With r2SCAN with HSE06 band edges, we obtain for a Cu atom occupying a Nb lattice site (Cu_Nb) in ferroelectric LiNbO3 (R3c) (dopant-favourable growth limit, (Δμ_Cu, Δμ_Nb) = (-0.47, -7.72) eV with respect to the elements) (remark: not checked against measurements) a defect formation energy of the +3 charge state for EF at the valence band edge of 0.40 eV, a defect formation energy of the +2 charge state for EF at the valence band edge of 1.53 eV, a defect formation energy of the +1 charge state for EF at the valence band edge of 2.98 eV, a defect formation energy of the 0 charge state for EF at the valence band edge of 4.61 eV, a defect formation energy of the -1 charge state for EF at the valence band edge of 6.16 eV and a defect formation energy of the -2 charge state for EF at the valence band edge of 7.68 eV.
With r2SCAN+rVV10 with HSE06 band edges, we obtain for a Si interstitial defect (Si_i) in ordered Mg0.5Zn0.5Se (P-4m2) (atomically ordered alloy, growth limit most favourable to defect formation, silicon chemical potential of 0 eV measured from the element) (remark: a lower state may be missing; an unsure finite-size correction; not checked against measurements) a defect formation energy of the +3 charge state for EF at the valence band edge of 0.08 eV.
With r2SCAN+rVV10 with HSE06 band edges, we obtain for interstitial Cr in monoclinic As2Se3 (P21/c) (in the growth that favours it most, with chemical potentials relative to the elements of -1.8 eV for Cr) (remark: a lower state may be missing; not checked against measurements) a defect formation energy of the +3 charge state for EF at the valence band edge of -0.16 eV, a defect formation energy of the +2 charge state for EF at the valence band edge of -0.12 eV, a defect formation energy of the +1 charge state for EF at the valence band edge of 1.00 eV, a defect formation energy of the -1 charge state for EF at the valence band edge of 3.76 eV, a defect formation energy of the -2 charge state for EF at the valence band edge of 5.36 eV and a defect formation energy of the -3 charge state for EF at the valence band edge of 7.14 eV.
Calculations on Mo on Sc's site in cubic Sc2O3 (Ia-3) (on the 8a site with 6 O neighbours at a mean 2.12 Å, in the growth that favours it most, with chemical potentials relative to the elements of 0 eV for Mo and -4.9 eV for Sc) with r2SCAN with HSE06 band edges (remark: not checked against measurements) yield a defect formation energy of the -2 charge state for EF at the valence band edge of 11.46 eV.
With r2SCAN with HSE06 band edges + a polaron self-interaction correction, we obtain for an Ag atom occupying a Mg lattice site (Ag_Mg) in ordered Mg0.125Zn0.875Se (F-43m) (ordered alloy, at the chemical-potential limit that minimizes the defect formation energy, μ_Ag = -0.18 eV and μ_Mg = -2.9 eV referenced to the elements) (remark: not checked against measurements) a defect formation energy of the 0 charge state for EF at the valence band edge of 0.71 eV.
Calculations on Sb on Zn's site in MgZnO2 (Pmc21) (an ordered alloy, in the growth that favours it most, with chemical potentials relative to the elements of 0 eV for Sb and -0.81 eV for Zn) with r2SCAN with HSE06 band edges (remark: the host itself is unstable; the chemical potentials are unsure; not checked against measurements) yield a defect formation energy of the +1 charge state for EF at the valence band edge of -0.74 eV and a defect formation enthalpy with the Fermi energy at midgap of 1.20 eV.
Calculations on an O interstitial defect (O_i) in rock-salt PbSe (optimal growth conditions for doping, O at -1.49 eV on a chemical-potential scale where the pure element is 0) with r2SCAN+rVV10 with HSE06 band edges (remark: a lower state may be missing; not checked against measurements) yield a defect formation energy of the 0 charge state for EF at the valence band edge of 1.27 eV, a defect formation energy of the -2 charge state for EF at the valence band edge of 1.56 eV and a defect formation enthalpy with the Fermi energy at midgap of 0.84 eV.
Calculations on a La atom occupying a Ba lattice site (La_Ba) in rhombohedral BaO3Ti (R3m) (chemical potentials referenced to the elemental phases) with HSE06 (remark: not converged with the cell's size; a hybrid suits this metal reservoir poorly; not checked against measurements) yield a defect formation energy of the 0 charge state for EF at the valence band edge of -0.86 eV.